DFT results

We ran hybrid DFT (HSE06) on Sc2CF2 [P-3m1] and found that its calculated band gap is 1.88 eV. When NiCu2Al [P4/mmm] is calculated with hybrid DFT (HSE06), the volume is 11.9 Å³ per atom. We ran DFT (LDA) on MgZnO2 [I4_1/amd] (remark: doubtful: it includes the strain energy of another functional's geometry) and found that its energy of formation is -2.32 eV per atom. We ran hybrid DFT (HSE06) on GeTiO3 [P21/m] and found that its calculated band gap is 3.41 eV. When Ga3Al3P5As [P3m1] is calculated with rSCAN (remark: doubtful: it includes the strain energy of another functional's geometry), the energy of formation is -0.61 eV per atom. When YGa4AlN6 [P3m1] is calculated with hybrid DFT (HSE06), the calculated smallest direct gap is 3.081 eV. We ran DFT (r2SCAN) on BaSrS2O6 [R-3] and found that its density is 3.766 g/cm³, its mean distance to the nearest neighbour is 1.758 Å, its lattice constant a is 5.471 Å, its lattice constant c is 19.65 Å and its mean distance from the S site to its 3 nearest neighbours is 1.530 Å. When MgZr2Ta [Cmmm] is calculated with DFT (PBEsol), the bulk modulus is 87 GPa.